DFT results

r²SCAN gives rhombohedral Li4Ge4As3P in R3m an atomic volume of 20.0 Å³/atom.

r²SCAN+rVV10 predicts that monoclinic TiMo2Te6 in C2/m (on the lattice of Zr2TiTe6) has an average distance from each atom to its closest neighbor of 2.752 Å and an avg. NN distance at the Mo site (6 neighbors) of 2.820 Å.

LDA gives trigonal TiNbSSe3 in P3m1 a DOS within ~0.2 eV of E_F of 0.564 states/eV per atom.

r²SCAN gives orthorhombic AgTiB in Cmcm a DOS within ~0.2 eV of E_F of 0.396 states/eV per atom.

r²SCAN gives rhombohedral SrCP2 in R-3m a lowest optical phonon frequency at Γ (imaginary shown as negative) of 102.8 cm^-1.

PBEsol gives triclinic TlHSiF6 in P1 (remark: doubtful) a lattice constant b of 5.273 Å and a unit cell dimension c of 5.638 Å.

Stillinger-Weber (force field) predicts that tetragonal Hg4SeTe3 in I-42m has a Hill-averaged shear modulus G_H of 15.29 GPa, a Hill-averaged Young's modulus of 41.15 GPa, an elastic stiffness constant C11 of 59.70 GPa, an elastic stiffness constant C12 of 36.79 GPa, an elastic stiffness constant C13 of 36.83 GPa and an elastic stiffness constant C33 of 59.52 GPa.

PET-OMat-S (machine-learned potential) gives tetragonal Zn3Zr2Hf in P4/mmm an atomic volume of 18.4 Å³/atom.

PBEsol gives Pt6ZnGa in Cmmm (remark: doubtful: the cell and its end members may not have kept one structure) a mixing energy relative to Pt3Zn and Pt3Ga in the I4/mmm structure of -1.832 meV/atom.

r²SCAN+rVV10 gives cubic RuKCs2H6 in Fm-3m a magnetic moment of 0.10 Bohr magnetons per atom.

HSE06 predicts that NiAuAg2 in R3m (remark: doubtful) has an atomic volume of 16.3 Å³/atom.

r²SCAN predicts that trigonal InAl3P3Bi in P3m1 (at 1.5 GPa) has a unit cell dimension a of 4.053 Å, a unit cell dimension c of 13.43 Å, a density ρ of 4.327 g/cc, an average distance from each atom to its closest neighbor of 2.431 Å, a shortest center-to-vertex distance in the Bi coordination polyhedron of 2.612 Å and a longest Bi–neighbour distance in the first coordination sphere of 2.701 Å.